First-principles data

Ca₇Be (space group P6̄m2)
functional: DFT (r2SCAN)
remark: doubtful: the cell and its end members may not have kept one structure
mixing energy relative to Be and Ca in the P63/mmc structure: 268.9 meV per atom